Relaxed structures from a DFT study of MoO(acac)2(OH) adsorbed on Mo(111)

They can include metastable forms and reference structures, such as a clean host or a free molecule. Learned potentials proposed many of the starting structures, and made any amorphous part.

A slab (C10H15Mo109O6), relaxed in rev-vdW-DF2 with the first 54 atoms held:
140
Lattice="13.3588 0 0 -6.6794 11.5691 0 0 0 30" pbc="T T F"
Mo 0 2.571 6
Mo 4.453 2.571 6
Mo 8.906 2.571 6
Mo -2.226 6.427 6
Mo 2.227 6.427 6
Mo 6.679 6.427 6
Mo -4.453 10.284 6
Mo 0 10.284 6
Mo 4.453 10.284 6
Mo 2.227 1.286 6.909
Mo 6.679 1.286 6.909
Mo 11.132 1.286 6.909
Mo 0 5.142 6.909
Mo 4.453 5.142 6.909
Mo 8.906 5.142 6.909
Mo -2.226 8.998 6.909
Mo 2.226 8.998 6.909
Mo 6.679 8.998 6.909
Mo 0 0 7.818
Mo 4.453 0 7.818
Mo 8.906 0 7.818
Mo -2.227 3.856 7.818
Mo 2.226 3.856 7.818
Mo 6.679 3.856 7.818
Mo -4.453 7.713 7.818
Mo 0 7.713 7.818
Mo 4.453 7.713 7.818
Mo 0 2.571 8.727
Mo 4.453 2.571 8.727
Mo 8.906 2.571 8.727
Mo -2.226 6.427 8.727
Mo 2.227 6.427 8.727
Mo 6.679 6.427 8.727
Mo -4.453 10.284 8.727
Mo 0 10.284 8.727
Mo 4.453 10.284 8.727
Mo 2.227 1.286 9.636
Mo 6.679 1.286 9.636
Mo 11.132 1.286 9.636
Mo 0 5.142 9.636
Mo 4.453 5.142 9.636
Mo 8.906 5.142 9.636
Mo -2.226 8.998 9.636
Mo 2.226 8.998 9.636
Mo 6.679 8.998 9.636
Mo 0 0 10.545
Mo 4.453 0 10.545
Mo 8.906 0 10.545
Mo -2.227 3.856 10.545
Mo 2.226 3.856 10.545
Mo 6.679 3.856 10.545
Mo -4.453 7.713 10.545
Mo 0 7.713 10.545
Mo 4.453 7.713 10.545
Mo 0.002 2.569 11.466
Mo 4.446 2.569 11.466
Mo 8.913 2.572 11.463
Mo -2.228 6.424 11.467
Mo 2.235 6.432 11.459
Mo 6.673 6.436 11.453
Mo -4.459 10.289 11.47
Mo -0.003 10.286 11.474
Mo 4.458 10.28 11.471
Mo 2.23 1.284 12.407
Mo 6.675 1.283 12.392
Mo 11.142 1.286 12.387
Mo 0.004 5.142 12.375
Mo 4.463 5.134 12.353
Mo 8.912 5.135 12.39
Mo -2.222 8.999 12.412
Mo 2.221 9.011 12.363
Mo 6.682 9 12.374
Mo 6.665 3.858 13.239
Mo -2.218 3.864 13.292
Mo 2.25 3.866 13.286
Mo 0.007 7.718 13.278
Mo 4.464 7.711 13.313
Mo 8.888 7.719 13.271
Mo -6.666 11.544 13.323
Mo -2.242 11.563 13.312
Mo 2.228 11.566 13.301
Mo 2.226 6.427 14.14
Mo 6.7 6.429 14.165
Mo 4.455 10.27 14.236
Mo 0.034 2.57 14.252
Mo 4.459 2.597 14.254
Mo 8.887 2.567 14.256
Mo -2.248 6.466 14.25
Mo -4.471 10.219 14.27
Mo 0.016 10.256 14.272
Mo 2.231 1.296 15.038
Mo 6.658 1.285 15.023
Mo 11.148 1.291 15.009
Mo 0.018 5.147 15.003
Mo 8.902 5.126 15.027
Mo -2.232 8.981 15.046
Mo 4.489 5.137 15.075
Mo 2.23 9.024 15.059
Mo 6.689 8.985 15.138
Mo 4.426 0.003 15.742
Mo 8.915 0.089 15.744
Mo 11.131 3.839 15.731
Mo 0.001 0.068 15.767
Mo 6.783 3.807 15.845
Mo 0.043 7.63 15.833
Mo 2.192 3.941 15.852
Mo 8.93 7.606 15.924
Mo 4.392 7.654 15.855
O 2.77 8.378 17.04
O 4.246 5.872 17.09
Mo 6.491 6.441 17.137
O 5.952 8.523 17.118
C 1.703 7.561 17.446
H 3.194 3.105 17.547
C 3.035 5.343 17.557
O 8.277 7.11 17.613
H -0.175 8.812 17.552
O 6.738 4.493 17.842
C 1.917 6.183 17.767
H 5.944 8.895 18.024
C 3.147 4.013 18.248
C 0.638 8.317 18.204
H 1.093 5.708 18.304
H 6.333 1.952 18.54
H 8.038 2.348 18.732
H 1.074 9.191 18.715
H 4.096 3.932 18.803
H 2.309 3.839 18.937
H 0.104 7.688 18.928
C 6.715 3.991 19.068
O 5.986 6.866 19.1
C 7.037 2.54 19.158
H 7.004 2.184 20.195
C 6.379 4.768 20.173
C 6.01 6.123 20.157
H 6.381 4.264 21.139
H 4.578 7.217 21.31
C 5.597 6.816 21.424
H 6.261 7.675 21.61
H 5.625 6.146 22.291

A slab (C10H15Mo109O6), relaxed in rev-vdW-DF2 with the first 54 atoms held:
140
Lattice="13.3588 0 0 -6.6794 11.5691 0 0 0 30" pbc="T T F"
Mo 0 2.571 6
Mo 4.453 2.571 6
Mo 8.906 2.571 6
Mo -2.226 6.427 6
Mo 2.227 6.427 6
Mo 6.679 6.427 6
Mo -4.453 10.284 6
Mo 0 10.284 6
Mo 4.453 10.284 6
Mo 2.227 1.286 6.909
Mo 6.679 1.286 6.909
Mo 11.132 1.286 6.909
Mo 0 5.142 6.909
Mo 4.453 5.142 6.909
Mo 8.906 5.142 6.909
Mo -2.226 8.998 6.909
Mo 2.226 8.998 6.909
Mo 6.679 8.998 6.909
Mo 0 0 7.818
Mo 4.453 0 7.818
Mo 8.906 0 7.818
Mo -2.227 3.856 7.818
Mo 2.226 3.856 7.818
Mo 6.679 3.856 7.818
Mo -4.453 7.713 7.818
Mo 0 7.713 7.818
Mo 4.453 7.713 7.818
Mo 0 2.571 8.727
Mo 4.453 2.571 8.727
Mo 8.906 2.571 8.727
Mo -2.226 6.427 8.727
Mo 2.227 6.427 8.727
Mo 6.679 6.427 8.727
Mo -4.453 10.284 8.727
Mo 0 10.284 8.727
Mo 4.453 10.284 8.727
Mo 2.227 1.286 9.636
Mo 6.679 1.286 9.636
Mo 11.132 1.286 9.636
Mo 0 5.142 9.636
Mo 4.453 5.142 9.636
Mo 8.906 5.142 9.636
Mo -2.226 8.998 9.636
Mo 2.226 8.998 9.636
Mo 6.679 8.998 9.636
Mo 0 0 10.545
Mo 4.453 0 10.545
Mo 8.906 0 10.545
Mo -2.227 3.856 10.545
Mo 2.226 3.856 10.545
Mo 6.679 3.856 10.545
Mo -4.453 7.713 10.545
Mo 0 7.713 10.545
Mo 4.453 7.713 10.545
Mo 0.005 2.57 11.473
Mo 4.448 2.565 11.468
Mo 8.905 2.572 11.472
Mo -2.232 6.423 11.473
Mo 2.233 6.423 11.466
Mo 6.674 6.433 11.467
Mo -4.455 10.291 11.471
Mo -0.008 10.29 11.46
Mo 4.459 10.287 11.465
Mo 6.681 1.292 12.347
Mo 2.228 1.294 12.372
Mo 11.133 1.292 12.407
Mo -0.002 5.135 12.407
Mo 4.459 5.141 12.365
Mo 8.906 5.136 12.393
Mo -2.237 8.981 12.35
Mo 2.233 9 12.367
Mo 6.676 9.005 12.378
Mo 0.028 0.029 13.324
Mo 4.447 0.007 13.313
Mo 8.895 0.012 13.275
Mo -2.219 3.849 13.32
Mo 2.246 3.845 13.306
Mo 6.667 3.861 13.263
Mo -4.452 7.717 13.304
Mo -0.007 7.715 13.276
Mo 4.447 7.705 13.303
Mo -0.001 10.251 14.118
Mo 4.458 2.577 14.207
Mo -2.212 6.449 14.248
Mo 2.203 6.418 14.204
Mo 6.7 6.411 14.202
Mo -4.44 10.293 14.219
Mo 4.457 10.316 14.24
Mo 0.06 2.571 14.261
Mo 8.866 2.558 14.259
Mo 6.696 1.304 15.029
Mo 11.132 1.286 15.036
Mo 0.026 5.145 15.038
Mo 8.889 5.13 15.029
Mo 2.222 9.011 15.002
Mo 6.672 9.004 15.009
Mo 4.463 5.161 15.106
Mo -2.239 8.97 15.054
Mo 2.268 1.3 15.173
Mo 11.138 3.83 15.74
Mo 8.823 7.694 15.75
Mo 0.052 7.775 15.838
Mo 4.482 7.791 15.756
Mo 2.187 11.486 15.845
Mo 6.641 11.537 15.778
Mo 2.293 4 15.893
Mo -2.181 11.513 15.887
Mo 6.667 3.989 15.959
O 6.21 0.619 16.974
O 2.983 0.954 17.013
O -2.007 9.721 17.057
Mo 4.657 2.155 17.171
C 3.677 4.984 17.449
C 5.129 5.336 17.45
H -0.88 6.941 17.51
C -0.784 9.201 17.487
C 0.563 11.407 17.522
H 9.065 1.13 17.611
H 5.275 6.424 17.627
O 3.314 3.634 17.695
C 0.331 10.032 17.778
O 6.268 3.257 17.931
C 6.247 4.628 18.019
H 2.978 6.969 18.002
H 1.758 5.699 18.19
C -0.907 7.875 18.191
C 8.273 0.629 18.274
C 2.832 5.918 18.307
H 1.132 9.543 18.339
H 7.363 6.316 18.732
H -1.901 7.778 18.656
H 7.808 1.488 18.783
H 8.201 4.748 18.905
H -0.125 7.724 18.948
H 8.817 0.007 18.996
O 4.61 1.491 19.018
C 7.225 5.251 18.968
H 3.784 0.984 19.138
H 3.105 5.804 19.372
H 6.855 5.169 20.006

A slab (C10H15Mo109O6), relaxed in rev-vdW-DF2 with the first 54 atoms held:
140
Lattice="13.3588 0 0 -6.6794 11.5691 0 0 0 30" pbc="T T F"
Mo 0 2.571 6
Mo 4.453 2.571 6
Mo 8.906 2.571 6
Mo -2.226 6.427 6
Mo 2.227 6.427 6
Mo 6.679 6.427 6
Mo -4.453 10.284 6
Mo 0 10.284 6
Mo 4.453 10.284 6
Mo 2.227 1.286 6.909
Mo 6.679 1.286 6.909
Mo 11.132 1.286 6.909
Mo 0 5.142 6.909
Mo 4.453 5.142 6.909
Mo 8.906 5.142 6.909
Mo -2.226 8.998 6.909
Mo 2.226 8.998 6.909
Mo 6.679 8.998 6.909
Mo 0 0 7.818
Mo 4.453 0 7.818
Mo 8.906 0 7.818
Mo -2.227 3.856 7.818
Mo 2.226 3.856 7.818
Mo 6.679 3.856 7.818
Mo -4.453 7.713 7.818
Mo 0 7.713 7.818
Mo 4.453 7.713 7.818
Mo 0 2.571 8.727
Mo 4.453 2.571 8.727
Mo 8.906 2.571 8.727
Mo -2.226 6.427 8.727
Mo 2.227 6.427 8.727
Mo 6.679 6.427 8.727
Mo -4.453 10.284 8.727
Mo 0 10.284 8.727
Mo 4.453 10.284 8.727
Mo 2.227 1.286 9.636
Mo 6.679 1.286 9.636
Mo 11.132 1.286 9.636
Mo 0 5.142 9.636
Mo 4.453 5.142 9.636
Mo 8.906 5.142 9.636
Mo -2.226 8.998 9.636
Mo 2.226 8.998 9.636
Mo 6.679 8.998 9.636
Mo 0 0 10.545
Mo 4.453 0 10.545
Mo 8.906 0 10.545
Mo -2.227 3.856 10.545
Mo 2.226 3.856 10.545
Mo 6.679 3.856 10.545
Mo -4.453 7.713 10.545
Mo 0 7.713 10.545
Mo 4.453 7.713 10.545
Mo 0.001 2.57 11.459
Mo 4.453 2.57 11.456
Mo 8.905 2.571 11.468
Mo -2.216 6.43 11.468
Mo 2.224 6.429 11.464
Mo 6.676 6.432 11.467
Mo -4.454 10.284 11.452
Mo -0.009 10.277 11.474
Mo 4.456 10.28 11.467
Mo 2.243 1.284 12.358
Mo 6.678 1.286 12.396
Mo 11.135 1.28 12.387
Mo 0.007 5.145 12.4
Mo 4.453 5.146 12.391
Mo 8.913 5.138 12.393
Mo -2.227 8.987 12.385
Mo 2.221 8.991 12.396
Mo 6.679 8.998 12.406
Mo 0.022 0.004 13.278
Mo 2.227 3.833 13.274
Mo -2.213 3.865 13.291
Mo 6.682 3.862 13.28
Mo -4.437 7.721 13.266
Mo -0.023 7.713 13.315
Mo 4.454 7.715 13.291
Mo -2.247 11.555 13.292
Mo 2.22 11.558 13.287
Mo 0.011 2.564 14.21
Mo 4.438 2.595 14.197
Mo -4.44 10.262 14.206
Mo 8.931 2.543 14.281
Mo 2.233 6.389 14.266
Mo 6.708 6.428 14.252
Mo -2.268 6.46 14.292
Mo -0.043 10.286 14.264
Mo 4.453 10.298 14.259
Mo 6.66 1.292 14.999
Mo 11.154 1.288 15.014
Mo 0.024 5.116 15.025
Mo 4.468 5.144 15.027
Mo 8.908 5.127 15.012
Mo 2.215 8.989 15.011
Mo 6.677 8.998 15.035
Mo 2.25 1.295 15.072
Mo -2.248 8.979 15.146
Mo -2.22 3.856 15.73
Mo 6.721 3.857 15.728
Mo 4.432 7.71 15.736
Mo 2.228 11.554 15.722
Mo -0.01 0.037 15.832
Mo 0.061 7.656 15.758
Mo 4.495 0.084 15.879
Mo 2.268 3.803 15.89
Mo 8.847 7.655 15.921
O 1.573 0.952 17.075
O -2.446 9.931 17.105
Mo -4.603 10.241 17.076
C 1.605 2.307 17.524
O 4.473 1.171 17.612
O -4.596 8.358 17.65
H -0.543 2.412 17.688
O 6.789 10.456 17.719
C 2.843 2.871 18.029
H 6.148 3.113 18.041
H -2.151 9.766 18.023
C 4.144 2.343 18.058
C 0.351 2.661 18.288
H 11.181 0.143 18.432
H 0.317 3.736 18.518
H 4.344 9.958 18.518
H 2.709 3.78 18.628
C 5.261 3.098 18.718
C 6.316 10.688 18.927
H 4.99 4.126 18.984
O -4.073 10.643 19.044
C 4.829 10.823 19.002
H 0.306 2.093 19.239
H 5.602 2.553 19.613
C -6.231 10.828 20.049
H 4.483 10.911 20.039
C -4.824 10.842 20.068
H 6.619 10.994 20.997
H 3.173 0.493 21.223
C -4.088 11.134 21.346
H -3.369 10.328 21.553
H -4.765 11.247 22.2

A slab (C10H15Mo109O6), relaxed in rev-vdW-DF2 with the first 54 atoms held:
140
Lattice="13.3588 0 0 -6.6794 11.5691 0 0 0 30" pbc="T T F"
Mo 0 2.571 6
Mo 4.453 2.571 6
Mo 8.906 2.571 6
Mo -2.226 6.427 6
Mo 2.227 6.427 6
Mo 6.679 6.427 6
Mo -4.453 10.284 6
Mo 0 10.284 6
Mo 4.453 10.284 6
Mo 2.227 1.286 6.909
Mo 6.679 1.286 6.909
Mo 11.132 1.286 6.909
Mo 0 5.142 6.909
Mo 4.453 5.142 6.909
Mo 8.906 5.142 6.909
Mo -2.226 8.998 6.909
Mo 2.226 8.998 6.909
Mo 6.679 8.998 6.909
Mo 0 0 7.818
Mo 4.453 0 7.818
Mo 8.906 0 7.818
Mo -2.227 3.856 7.818
Mo 2.226 3.856 7.818
Mo 6.679 3.856 7.818
Mo -4.453 7.713 7.818
Mo 0 7.713 7.818
Mo 4.453 7.713 7.818
Mo 0 2.571 8.727
Mo 4.453 2.571 8.727
Mo 8.906 2.571 8.727
Mo -2.226 6.427 8.727
Mo 2.227 6.427 8.727
Mo 6.679 6.427 8.727
Mo -4.453 10.284 8.727
Mo 0 10.284 8.727
Mo 4.453 10.284 8.727
Mo 2.227 1.286 9.636
Mo 6.679 1.286 9.636
Mo 11.132 1.286 9.636
Mo 0 5.142 9.636
Mo 4.453 5.142 9.636
Mo 8.906 5.142 9.636
Mo -2.226 8.998 9.636
Mo 2.226 8.998 9.636
Mo 6.679 8.998 9.636
Mo 0 0 10.545
Mo 4.453 0 10.545
Mo 8.906 0 10.545
Mo -2.227 3.856 10.545
Mo 2.226 3.856 10.545
Mo 6.679 3.856 10.545
Mo -4.453 7.713 10.545
Mo 0 7.713 10.545
Mo 4.453 7.713 10.545
Mo 4.446 2.573 11.438
Mo 0.006 2.56 11.47
Mo 8.9 2.569 11.47
Mo -2.229 6.428 11.461
Mo 2.233 6.434 11.464
Mo 6.673 6.428 11.466
Mo -4.468 10.282 11.464
Mo 0.009 10.281 11.47
Mo 4.453 10.286 11.479
Mo 2.232 1.263 12.379
Mo 6.672 1.269 12.376
Mo 11.141 1.264 12.371
Mo 4.439 5.135 12.373
Mo 8.918 5.149 12.37
Mo -0.004 5.15 12.385
Mo -2.23 8.979 12.374
Mo 2.239 9.012 12.417
Mo 6.662 9.015 12.377
Mo 8.91 0.016 13.322
Mo 2.232 3.849 13.296
Mo 6.654 3.839 13.292
Mo 11.136 3.832 13.293
Mo 0.026 7.728 13.304
Mo 4.465 7.713 13.326
Mo 8.872 7.725 13.3
Mo -2.227 11.546 13.267
Mo 6.673 11.562 13.333
Mo 4.453 2.519 14.187
Mo 0.028 2.579 14.197
Mo 8.898 2.573 14.17
Mo -2.216 6.428 14.233
Mo 6.672 6.429 14.17
Mo 2.247 6.462 14.214
Mo -4.425 10.299 14.223
Mo -0.017 10.306 14.242
Mo 4.433 10.28 14.267
Mo -0.023 5.157 15.003
Mo 8.916 5.154 15
Mo -2.242 8.936 15.015
Mo 2.222 1.256 15.129
Mo 6.675 1.251 15.097
Mo 11.169 1.309 15.081
Mo 4.429 5.134 15.087
Mo 2.254 9.033 15.068
Mo 6.693 9.004 15.104
Mo 0.031 7.713 15.738
Mo 0.014 0.011 15.8
Mo -2.233 3.89 15.782
Mo 2.159 3.886 15.791
Mo 6.671 3.871 15.799
Mo 8.905 7.676 15.797
Mo 8.881 0.172 15.922
Mo 4.569 7.616 15.929
Mo -2.278 11.344 15.878
Mo 4.458 2.378 16.736
O 2.462 2.31 16.983
H 8.837 2.891 16.998
H 6.851 6.185 17.036
O 11.202 2.153 17.066
O 7.426 8.578 17.071
O 6.556 2.171 17.177
O 5.067 4.589 17.155
C 10.174 1.335 17.54
C 8.874 1.886 17.466
C 5.999 6.721 17.501
C 7.602 1.248 17.58
C 4.818 5.931 17.573
C 6.192 8.126 17.586
O 4.255 0.537 17.783
H 2.827 5.46 18.239
H 11.707 0.161 18.416
H 4.927 0.293 18.443
H -0.077 11.064 18.417
H 5.963 10.02 18.55
H 3.445 10.928 18.468
C 10.633 0.333 18.563
C 3.708 6.027 18.582
C 7.213 0.355 18.733
H 3.383 7.066 18.734
C 5.74 8.966 18.75
H 4.664 8.87 18.949
H 1.43 11.508 19.209
H 6.683 0.941 19.509
H 10.481 0.708 19.591
H 4.032 5.62 19.558
H 6.287 8.668 19.662

A slab (C10H15Mo109O6), relaxed in rev-vdW-DF2 with the first 54 atoms held:
140
Lattice="13.3588 0 0 -6.6794 11.5691 0 0 0 30" pbc="T T F"
Mo 0 2.571 6
Mo 4.453 2.571 6
Mo 8.906 2.571 6
Mo -2.226 6.427 6
Mo 2.226 6.427 6
Mo 6.679 6.427 6
Mo -4.453 10.284 6
Mo 0 10.284 6
Mo 4.453 10.284 6
Mo 2.226 1.286 6.909
Mo 6.679 1.286 6.909
Mo 11.132 1.286 6.909
Mo 0 5.142 6.909
Mo 4.453 5.142 6.909
Mo 8.906 5.142 6.909
Mo -2.226 8.998 6.909
Mo 2.226 8.998 6.909
Mo 6.679 8.998 6.909
Mo 0 0 7.818
Mo 4.453 0 7.818
Mo 8.906 0 7.818
Mo -2.226 3.856 7.818
Mo 2.226 3.856 7.818
Mo 6.679 3.856 7.818
Mo -4.453 7.713 7.818
Mo 0 7.713 7.818
Mo 4.453 7.713 7.818
Mo 0 2.571 8.727
Mo 4.453 2.571 8.727
Mo 8.906 2.571 8.727
Mo -2.226 6.427 8.727
Mo 2.226 6.427 8.727
Mo 6.679 6.427 8.727
Mo -4.453 10.284 8.727
Mo 0 10.284 8.727
Mo 4.453 10.284 8.727
Mo 2.226 1.286 9.636
Mo 6.679 1.286 9.636
Mo 11.132 1.286 9.636
Mo 0 5.142 9.636
Mo 4.453 5.142 9.636
Mo 8.906 5.142 9.636
Mo -2.226 8.998 9.636
Mo 2.226 8.998 9.636
Mo 6.679 8.998 9.636
Mo 0 0 10.545
Mo 4.453 0 10.545
Mo 8.906 0 10.545
Mo -2.226 3.856 10.545
Mo 2.226 3.856 10.545
Mo 6.679 3.856 10.545
Mo -4.453 7.713 10.545
Mo 0 7.713 10.545
Mo 4.453 7.713 10.545
Mo 4.445 2.573 11.439
Mo 0.005 2.56 11.47
Mo 8.901 2.568 11.469
Mo -2.228 6.428 11.46
Mo 2.232 6.434 11.464
Mo 6.673 6.429 11.465
Mo -4.467 10.284 11.466
Mo 0.009 10.281 11.469
Mo 4.453 10.286 11.479
Mo 2.231 1.264 12.382
Mo 6.671 1.268 12.378
Mo 11.141 1.263 12.371
Mo -0.004 5.148 12.386
Mo 4.439 5.135 12.374
Mo 8.919 5.149 12.369
Mo -2.229 8.98 12.376
Mo 2.24 9.01 12.417
Mo 6.663 9.016 12.377
Mo 8.909 0.015 13.323
Mo 2.231 3.848 13.299
Mo 6.656 3.841 13.286
Mo 11.136 3.832 13.293
Mo 0.025 7.727 13.303
Mo 4.465 7.713 13.325
Mo 8.874 7.727 13.3
Mo -2.225 11.55 13.271
Mo 6.673 11.562 13.335
Mo 4.45 2.523 14.192
Mo 0.024 2.579 14.201
Mo 8.899 2.569 14.168
Mo -2.213 6.426 14.235
Mo 6.674 6.432 14.166
Mo 2.243 6.457 14.214
Mo -4.425 10.303 14.23
Mo -0.013 10.299 14.237
Mo 4.432 10.277 14.268
Mo -0.024 5.152 15.006
Mo 8.915 5.154 14.997
Mo -2.242 8.937 15.015
Mo 2.217 1.257 15.13
Mo 6.674 1.257 15.101
Mo 11.162 1.306 15.083
Mo 4.43 5.136 15.083
Mo 2.256 9.027 15.068
Mo 6.694 9.005 15.104
Mo 0.029 7.711 15.738
Mo 0.009 0.011 15.801
Mo -2.235 3.885 15.783
Mo 2.155 3.88 15.798
Mo 6.686 3.879 15.786
Mo 8.906 7.678 15.797
Mo 8.869 0.167 15.92
Mo 4.566 7.607 15.926
Mo -2.256 11.358 15.865
Mo 4.44 2.407 16.746
O 2.446 2.304 17.015
H 8.831 2.891 16.988
H 6.852 6.177 17.032
O 11.189 2.144 17.067
O 5.087 4.569 17.147
O 7.42 8.571 17.076
O 6.548 2.2 17.172
C 10.155 1.331 17.54
C 8.858 1.888 17.459
C 5.997 6.708 17.497
C 7.577 1.27 17.585
C 4.817 5.912 17.562
C 6.187 8.113 17.585
O 4.254 0.576 17.785
H 3.342 0.53 18.137
H 2.834 5.417 18.237
H 11.679 0.169 18.449
H 5.916 10.01 18.525
H 3.425 10.921 18.461
H -0.339 11.285 18.465
C 10.601 0.331 18.571
C 3.714 5.987 18.58
C 7.164 0.385 18.73
H 3.38 7.022 18.743
C 5.718 8.954 18.739
H 4.644 8.836 18.941
H 1.335 11.345 19.063
H 4.049 5.573 19.549
H 10.415 0.699 19.595
H 6.84 1.009 19.584
H 6.272 8.68 19.655
